Computed values

* F4H4NSc (Pnma): r2SCAN + spin-orbit coupling SOC-induced valence-band spin splitting 0.00 meV, linear-in-k valence-band spin-splitting parameter 0.00 eV Å, conduction-band spin splitting 0.00 meV, coefficient α of the linear-in-k spin splitting in the conduction band 0.00 eV Å
* barium gallium zirconium oxide (Ba3Ga2ZrO8) (P-3m1): r2SCAN + spin-orbit coupling SOC-induced valence-band spin splitting 0.00 meV, linear-in-k valence-band spin-splitting parameter 0.00 eV Å, conduction-band spin splitting 0.00 meV, coefficient α of the linear-in-k spin splitting in the conduction band 0.00 eV Å
* C10H10N5O6V (P-1): r2SCAN + spin-orbit coupling SOC-induced valence-band spin splitting 0.00 meV, linear-in-k valence-band spin-splitting parameter 0.00 eV Å, conduction-band spin splitting 0.00 meV, coefficient α of the linear-in-k spin splitting in the conduction band 0.00 eV Å
* sodium strontium manganese hydride (NaSr2MnH6) (Fm-3m): r2SCAN + spin-orbit coupling SOC-induced valence-band spin splitting 0.00 meV, linear-in-k valence-band spin-splitting parameter 0.00 eV Å, conduction-band spin splitting 0.00 meV, coefficient α of the linear-in-k spin splitting in the conduction band 0.00 eV Å
* francium lithium magnesium telluride (FrLiMgTe2) (I-4m2): r2SCAN + spin-orbit coupling SOC-induced valence-band spin splitting 28 meV, conduction-band spin splitting 0.00 meV
* barium bismuth indium selenide (Ba2BiInSe5) (Cmc21): r2SCAN + spin-orbit coupling SOC-induced valence-band spin splitting 23 meV, conduction-band spin splitting 0.00 meV, coefficient α of the linear-in-k spin splitting in the conduction band 0.22 eV Å
* BaLa2ZnS5 (I4/mcm): r2SCAN + spin-orbit coupling SOC-induced valence-band spin splitting 0.00 meV, linear-in-k valence-band spin-splitting parameter 0.00 eV Å, conduction-band spin splitting 0.00 meV, coefficient α of the linear-in-k spin splitting in the conduction band 0.00 eV Å
* C24H26N2O14Zn2 (P-1): r2SCAN + spin-orbit coupling SOC-induced valence-band spin splitting 0.00 meV, linear-in-k valence-band spin-splitting parameter 0.00 eV Å, conduction-band spin splitting 0.00 meV, coefficient α of the linear-in-k spin splitting in the conduction band 0.00 eV Å
* BiClO3Se (Pnma): r2SCAN + spin-orbit coupling SOC-induced valence-band spin splitting 0.00 meV, linear-in-k valence-band spin-splitting parameter 0.00 eV Å, conduction-band spin splitting 0.00 meV, coefficient α of the linear-in-k spin splitting in the conduction band 0.00 eV Å
* C12H14N2O3S3 (P-1): r2SCAN + spin-orbit coupling SOC-induced valence-band spin splitting 0.00 meV, linear-in-k valence-band spin-splitting parameter 0.00 eV Å, conduction-band spin splitting 0.00 meV, coefficient α of the linear-in-k spin splitting in the conduction band 0.00 eV Å
* TaP4S4Cl5 (P-1): r2SCAN + spin-orbit coupling SOC-induced valence-band spin splitting 0.00 meV, linear-in-k valence-band spin-splitting parameter 0.00 eV Å, conduction-band spin splitting 0.00 meV, coefficient α of the linear-in-k spin splitting in the conduction band 0.00 eV Å
* hexagonal Li3P: r2SCAN + spin-orbit coupling SOC-induced valence-band spin splitting 0.00 meV, linear-in-k valence-band spin-splitting parameter 0.00 eV Å, conduction-band spin splitting 0.00 meV, coefficient α of the linear-in-k spin splitting in the conduction band 0.00 eV Å
* K2Ta4O11 (R-3c): r2SCAN + spin-orbit coupling SOC-induced valence-band spin splitting 0.00 meV, linear-in-k valence-band spin-splitting parameter 0.00 eV Å, conduction-band spin splitting 0.00 meV, coefficient α of the linear-in-k spin splitting in the conduction band 0.00 eV Å
* Cs4AsF (C2/c): r2SCAN + spin-orbit coupling SOC-induced valence-band spin splitting 0.00 meV, linear-in-k valence-band spin-splitting parameter 0.00 eV Å, conduction-band spin splitting 0.00 meV, coefficient α of the linear-in-k spin splitting in the conduction band 0.00 eV Å
* Rb2SSe2Ti (P-1): r2SCAN + spin-orbit coupling SOC-induced valence-band spin splitting 0.00 meV, linear-in-k valence-band spin-splitting parameter 0.00 eV Å, conduction-band spin splitting 0.00 meV, coefficient α of the linear-in-k spin splitting in the conduction band 0.00 eV Å
* LiICl6 (C2/m): r2SCAN + spin-orbit coupling SOC-induced valence-band spin splitting 0.00 meV, linear-in-k valence-band spin-splitting parameter 0.00 eV Å, conduction-band spin splitting 0.00 meV, coefficient α of the linear-in-k spin splitting in the conduction band 0.00 eV Å